Simulation summary

| Compound | System | Method | Remark | Core-level Cu 2p3/2 binding energy (from the Fermi level, calibrated to one measured line) [eV] | Core-level Cu 2p3/2 binding-energy shift (relative to the substrate's own line) [eV] |
|---|---|---|---|---|---|
| adsorbate-free Cu (111) facet | surface Cu atom (bonded to 9 Cu, and to C and Fe of the adsorbate; level with the adsorbate-free surface's top heavy atom; one of 2 alike) beside reacted Fe(CO)5 (split into C4FeO4 (on Cu) and CO (on Cu)), surface coverage 1.14 nm⁻² | PBEsol ΔSCF on r2SCAN+rVV10 geometries | its lab check passed, but had no case like this; other products may be lower | 932.97 | 0.16 |